## Zr8CO3 [C2/m], neutral C self-interstitial (C_{i}), 36-atom cell
MS-PBEl results
DOS near EF (about ±0.4 eV): 0.501 states/eV per atom

## MnFeSi2 [Fm-3m]
DFT-PBEsol results
DOS near EF (about ±0.4 eV): 0.747 states/eV per atom

## Mg4Pb4TeS3Se4 [P1]
DFT-HSE06 results
computed VBM–CBM gap: 1.29 eV

## HfZr3P4 [P3m1], neutral P vacancy (site 4 of 4), 32-atom cell, from the pure elements
PET-OMAD-S (machine-learned potential) results
formation energy: 3.79 eV

## IrPtCo6Si4 [Pm]
DFT-HSE06 results
remark: doubtful: it includes the strain energy of another functional's geometry
formation energy: -0.38 eV per atom

## SrZn2Al5 [Immm]
r²SCAN+D4+SOC results
remark: doubtful
DOS near EF (about ±0.4 eV): 0.252 states/eV per atom

## chalcopyrite AgInSe2 [I-42d], Ir substituting for In, 1 in 10
DFT-PBEsol results
computed energy gap between occupied and unoccupied states: 0.000 eV

## NaBH3 [P-1], Na-site Li (Li_{Na}), 1 in 12
DFT-HSE06 results
substitution energy: 0.04 eV